Calculated properties

With DFT-r2SCAN, we obtain for rhombohedral Au3K2 (R-3m, rhombohedral) a magnetic moment of 0.0 μB/atom.
Calculations on Mn4AsF5 (C2) with r²SCAN+U yield a magnetic moment of 0.0 μB/atom.
With DFT-r2SCAN, we obtain for cubic Al3Li4H13 (I-43m, cubic) a magnetic moment of 0.0 μB/atom.
With DFT-HSE06, we obtain for rhombohedral MoCrO3 (R-3, rhombohedral) a magnetic moment of 0.0 μB/atom.
With DFT-r2SCAN, we obtain for V4C3H2 (R-3m) a magnetic moment of 0.0 μB/atom.
With r²SCAN+U, we obtain for Li4CuNi3O8 (C2/m) a magnetic moment of 0.1 μB/atom.
With r²SCAN+D4, we obtain for BiAsBr5Cl (P-1) a magnetic moment of 0.0 μB/atom.
Calculations on SrEu2BN3 (P4/mmm) with DFT-r2SCAN yield a magnetic moment of 2.0 μB/atom.
Calculations on cubic AlGaPt (F-43m, cubic) with DFT-r2SCAN yield a magnetic moment of 0.0 μB/atom.
With DFT-PBE, we obtain for cubic AuHf3N (Pm-3m, cubic) a magnetic moment of 0.0 μB/atom.
Calculations on rhombohedral Al3O4Cl (R-3, rhombohedral) with r²SCAN+rVV10 yield a magnetic moment of 0.0 μB/atom.
Calculations on monoclinic BaAs3 (C2/m, monoclinic) with r²SCAN+rVV10 yield a magnetic moment of 0.0 μB/atom.
Calculations on hexagonal VTaSc2C4 (P63/mmc, hexagonal) with DFT-r2SCAN yield a magnetic moment of 0.0 μB/atom.
With DFT-r2SCAN, we obtain for VMoAs2 (P63/mmc) a magnetic moment of 0.0 μB/atom.
Calculations on monoclinic Fe3Cu2O5 (C2/m, monoclinic) with r²SCAN+U yield a magnetic moment of 0.0 μB/atom.
With r²SCAN+rVV10, we obtain for hexagonal NbKO2 (P63/mmc, hexagonal) a magnetic moment of 0.0 μB/atom.
With DFT-PBE, we obtain for orthorhombic CuMg2 (Fddd, orthorhombic) a magnetic moment of 0.0 μB/atom.
With DFT-r2SCAN, we obtain for tetragonal YEuON (P4/nmm, tetragonal) a magnetic moment of 0.0 μB/atom.
With r²SCAN+rVV10, we obtain for Se18Br2 (C2) a magnetic moment of 0.0 μB/atom.
With DFT-HSE06, we obtain for Al4TiO8 (C2/m) a magnetic moment of 0.0 μB/atom.
Calculations on trigonal V5MnO6 (P-3m1, trigonal) with r²SCAN+U yield a magnetic moment of 0.2 μB/atom.
With DFT-HSE06, we obtain for tetragonal W2LaKO8 (I-4, tetragonal) a magnetic moment of 0.0 μB/atom.
With DFT-r2SCAN, we obtain for monoclinic V5TlSe8 (Cm, monoclinic) a magnetic moment of 0.7 μB/atom.
Calculations on monoclinic ordered Hg0.8Cd0.2S (C2, monoclinic) with DFT-r2SCAN yield a magnetic moment of 0.0 μB/atom.